DFT results

crystal	system	functional	remark	result
amorphous InGaZnO$_4$ (a-InGaZnO$_4$)	In atom (bonded to 6 O; 3.92 Å from the defect) at an O vacancy (charge +2; the missing O was bonded to 1 In and 3 Zn; nearest metals Zn at 2.0 Å, In at 2.2 Å, Zn at 2.4 Å, Zn at 2.7 Å and Zn at 3.3 Å)	r2SCAN meta-GGA	such values missed their lab check, which had only other elements; a learned potential made the glass; includes a lasting rearrangement of the glass	¹¹⁵In quadrupolar coupling constant C_Q -123 MHz; quadrupolar asymmetry parameter η$_Q$ 0.39
In-Ga-Zn oxide (amorphous, 4:1:1 metal atomic ratio)	In atom (bonded to 5 O at 2.06 to 2.21 Å), defect-free, quenched sample 4	r²SCAN with semicore states	such values missed their lab check, which had only other elements; a learned potential made the glass	¹¹⁵In quadrupolar coupling constant C_Q 50 MHz